DFT results

Cr₅Si(100) surface (Cmmm, No. 65), no spin / r²SCAN / work function 4.94 eV
CsCl-type LuAu(111) surface / r²SCAN / work function 3.19 eV
Nb₆ReAu(221) surface (Pm-3, No. 200) / r²SCAN / work function 3.85 eV
Hg27NS26 (F-43m), (110) surface / r²SCAN / work function 5.90 eV
SmFeSi(001) surface (P4/nmm, No. 129) / r²SCAN / work function 2.34 eV
Zr₂ZnGa₂(111) surface (P4/mbm, No. 127) / r²SCAN / work function 4.15 eV
HfCuGeAs(112) surface (P4/nmm, No. 129) / r²SCAN / work function 4.43 eV
HfZr₂O(010) surface (Pnna, No. 52) / r2SCAN+rVV10 / work function 4.21 eV
CsCl-type ZrOs(211) surface / r²SCAN / work function 3.38 eV
Zr₆Mn₇(112) surface (C2/m, No. 12) / r²SCAN / work function 3.65 eV
Tl₂Hf₅N₃(01-15) surface (R-3m, No. 166) / r²SCAN / work function 3.56 eV
CeRuRh(001) surface (Imma, No. 74) / r²SCAN / work function 3.39 eV